{"formula": "SrCa3Hf4O12", "sg": "Pm", "case": "Sr vacancy", "xc": "r2SCAN with HSE06 band edges", "remark": "further charges may be stable", "unpaired electrons (charge +3)": 1, "unpaired electrons (charge +2)": 0.00, "unpaired electrons (charge -1)": 1, "unpaired electrons (charge -2)": 0.00}
{"formula": "orthorhombic Ba2Nb2O7", "sg": "Cmc21", "case": "substitutional F impurity at the O site (F_O), Wyckoff site 4a, x = 0, y = 0.3, z = 0.21", "xc": "r2SCAN with HSE06 band edges", "unpaired electrons (charge +1)": 0.00, "unpaired electrons (charge 0)": 1}
{"formula": "monoclinic Ag3LaP2S8", "sg": "C2/c", "case": "substitutional Sr impurity at the Ag site (Sr_Ag), on the 8f position with (x, y, z) = (0.15, 0.11, 0.77)", "xc": "r2SCAN with HSE06 band edges", "unpaired electrons (charge +1)": 0.00, "unpaired electrons (charge 0)": 1}
{"formula": "tetragonal ordered ZnSe0.5S0.5", "sg": "P-4m2", "case": "substitutional Ce impurity at the Zn site (Ce_Zn)", "xc": "r2SCAN with HSE06 band edges", "unpaired electrons (charge +2)": 0.00, "unpaired electrons (charge +1)": 1, "unpaired electrons (charge 0)": 2}
{"formula": "tetragonal BeCdP4Si2", "sg": "I-4", "case": "substitutional Cr impurity at the Cd site (Cr_Cd)", "xc": "r2SCAN with HSE06 band edges", "unpaired electrons (charge +2)": 2, "unpaired electrons (charge +1)": 3, "unpaired electrons (charge 0)": 4, "unpaired electrons (charge -1)": 5}
{"formula": "thortveitite-type YPS", "case": "substitutional Mg impurity at the Y site (Mg_Y)", "xc": "r2SCAN with HSE06 band edges", "remark": "further charges may be stable", "unpaired electrons (charge 0)": 1, "unpaired electrons (charge -1)": 0.00}
{"formula": "tetragonal ordered Cd0.5Zn0.5Te", "sg": "I-42d", "case": "Te-on-Cd antisite (Te_Cd)", "xc": "r2SCAN+rVV10 with HSE06 band edges", "unpaired electrons (charge +2)": 0.00, "unpaired electrons (charge +1)": 1, "unpaired electrons (charge 0)": 0.00, "unpaired electrons (charge -1)": 1, "unpaired electrons (charge -2)": 0.00}
{"formula": "cubic BiDyNi", "sg": "F-43m", "case": "Bi vacancy (V_Bi)", "xc": "r2SCAN with HSE06 band edges", "unpaired electrons (charge +1)": 0.00, "unpaired electrons (charge 0)": 1}